Simulation summary

Crystal & Space group & System & Theory & Result & experiment \\
\hline
orthorhombic BaMn$_2$O$_9$P$_2$ & Pnma & - & r2SCAN+U & ΔE$_f$ -2.57 eV/atom & - \\
monoclinic Pd$_7$Mn$_3$ & C2/m & - & r2SCAN+rVV10 & ΔE$_f$ -0.41 eV/atom & - \\
monoclinic RuLi$_3$O$_4$ & P2/c & (011) surface & DFT-r2SCAN & γ$_{surf}$ 1.07 J/m^2 & - \\
orthorhombic Ru$_2$BiO$_7$ & I2$_1$2$_1$2$_1$ & (110) surface & DFT-r2SCAN & work function Φ 6.32 eV & - \\
rhombohedral Pb$_3$BaTe$_4$ & R$\bar{3}$m & temperature: 300 & r2SCAN+rVV10 & κ$_L$,c(300 K) from DFT (r2SCAN) + phonon BTE 0.83 W/(m K) & - \\
PtGeS & Pca21 & (010) surface & DFT-r2SCAN & γ$_{surf}$ 0.76 J/m^2 & - \\
tetragonal TaTiN & P4/nmm & double counting: following, bands: r2scan, kelvin: 600, wavelength: 5000 & r2SCAN+DMFT at 600 K with no U on the anions & energy gap of the paramagnetic phase in the DMFT optical-response calculation 0.0 eV; 5000 nm optical reflectivity within DMFT 89 %; DMFT absorption coefficient at 5000 nm 35.8 per μm; optical spectral weight ratio SW_DMFT/SW_band (0.5 eV cutoff) 95 %; flat-surface solar absorptivity calculated by DMFT 39.5 %; T$_{vis}$ of a 10 nm metal film from DMFT 28 % & - \\
perovskite lanthanum vanadite & Pnma & - & r2SCAN+U & mass density 6.50 g/cm3; decomposition energy (negative if stable) -62 meV atom⁻¹ & - \\
B3 aluminum phosphide & - & - & r2SCAN+rVV10 & mass density 2.35 g/cm3; decomposition energy (negative if stable) -561 meV atom⁻¹; E$_{coh}$ 4.37 eV/atom & density 2.4 g/cm³ (cubic, 300 K), cohesive energy 4.26 eV per atom \\
monoclinic dilead molybdate (Pb$_2$MoO$_5$) & C2/m & - & DFT-r2SCAN & net spin moment 0.00 μB/atom & - \\
hexagonal Co$_3$Zn$_2$O$_8$ & P6$_3$mc & - & DFT-r2SCAN & ΔE$_f$ -1.29 eV/atom & - \\
orthorhombic AlAuLa & Pnma & - & DFT-r2SCAN & net spin moment 0.00 μB/atom & - \\